Calculated properties

r²SCAN predicts that TiNbSb (Pnma) has a titanium 3d occupation number per atom of 3.0, a Ti 3d-band center vs. E$_{F}$ (occupied states) of -1.77 eV, a niobium 4d occupation number per atom of 4.5, a Nb 4d-band center vs. E$_{F}$ (occupied states) of -2.28 eV, an antimony 5s occupation number per atom of 1.4 and a Sb 5s-band center vs. E$_{F}$ (occupied states) of -10.70 eV.
r²SCAN predicts that P$_{5}$TeY$_{6}$ (C2/m) has a plasma frequency ω$_{p}$ of 3.22 eV, a root mean square (RMS) electron velocity on the Fermi surface of 7.47 ×10⁵ m/s, a resistivity–mean free path product (ρλ) of 36.0 ×10⁻¹⁶ Ω m², a plasma frequency along the direction where it is lowest of 3.11 eV, a largest intraband plasma frequency of 3.34 eV and an electrical resistivity times electron mean free path (ρ·λ) for transport along the best axis of 33.1 ×10⁻¹⁶ Ω m².
r²SCAN+U+rVV10 gives Cl$_{6}$MnPb$_{2}$ (P4$_{2}$/mnm) a VB1–VB2 splitting in the spin channel of the VBM of 0.00 eV.
r²SCAN predicts that Y2GaSn2 (C2/m) has a nearest-neighbour Ga–Sn distance of 2.68 angstrom and a nearest-neighbour Y–Ga distance of 2.92 angstrom.